Calculated properties

compound, case, theory, remark, energy with respect to the monoclinic-phase film [meV per formula unit]
Ge-doped tetragonal ZrO₂ (P42/nmc) with 6.25% of the cation sites substituted, "in-plane cell vectors of the polar phase's (111) plane scaled by +3% biaxial strain, own orientation of lowest energy, one special quasi-random Zr₃₀Ge₂O₆₄ cell", DFT-LDA, "the same calculation in r2SCAN+rVV10 missed its lab check; the tetragonal cell is distorted, and is tetragonal only on average", -4.3
Al-doped antipolar orthorhombic Pbca ZrO₂ with 6.25% Al on the cation sites and 1.56% charge-compensating O vacancies on the O sites, "in-plane cell vectors of the polar phase's (111) plane scaled by +3% biaxial strain, own orientation of lowest energy, one special quasi-random Zr₃₀Al₂O₆₃ cell", r2SCAN meta-GGA, not checked against measurements, 71.7
"Si:Hf₀.₅Zr₀.₅O₂ in the antipolar Pbca phase, 6.25 cation% Si", "in-plane cell vectors of the polar phase's (111) plane scaled by +1% biaxial strain, own orientation of lowest energy, one special quasi-random Hf₁₅Zr₁₅Si₂O₆₄ cell", HSE06 on r2SCAN+rVV10 geometries, not checked against measurements; the monoclinic phase is strongly distorted, 30.4
"Si:ZrO₂ in the antipolar Pbca phase, 6.25 cation% Si", "in-plane cell vectors of the polar phase's (111) plane scaled by +2% biaxial strain, own orientation of lowest energy, one special quasi-random Zr₃₀Si₂O₆₄ cell", HSE06 on r2SCAN+rVV10 geometries, not checked against measurements, 55.9
tetragonal (P42/nmc) HfO2 with Si on 6.25% of the cation sites, "clamped to the polar phase's (111) plane at +3% biaxial strain, in its own lowest orientation, one quasi-random Hf30Si2O64 cell", r2SCAN meta-GGA, "the same calculation in r2SCAN+rVV10 missed its lab check; the tetragonal cell is distorted, and is tetragonal only on average", -10.1
"Ge:Hf₀.₅Zr₀.₅O₂ in the antipolar Pbca phase, 6.25 cation% Ge", "in-plane cell vectors of the polar phase's (111) plane scaled by +3% biaxial strain, own orientation of lowest energy, one special quasi-random Hf₁₅Zr₁₅Ge₂O₆₄ cell", DFT-LDA, not checked against measurements, 67.5
Hf₀.₅Zr₀.₅O₂ (polar orthorhombic Pca2₁) doped with Al on 6.25% of the cation sublattice and charge-balanced by vacancies on 1.56% of O sites, "in-plane cell vectors of the polar phase's (001) plane scaled by +3% biaxial strain, own orientation of lowest energy, one special quasi-random Hf₁₅Zr₁₅Al₂O₆₃ cell", r2SCAN meta-GGA, not checked against measurements, 77.8